DFT results

spinel CdCr2S4, P_S center, 12.5% P doping by r²SCAN → calculated widest gap near the Fermi level 0.594 eV, calculated gap between filled and empty levels 0.000 eV [experiment: undoped CdCr2S4 (spinel, Fd-3m): optical gap 1.6 eV (300 K, approximate)]